First-principles data

ordered Ru2Ta1.5Nb0.5C3 [P1]
functional: HSEsol
remark: doubtful: it includes the strain energy of another functional's geometry
enthalpy of mixing ΔH_mix from the C2/m end members Ru2Ta2C3 and Ru2Nb2C3: -0.514 meV atom⁻¹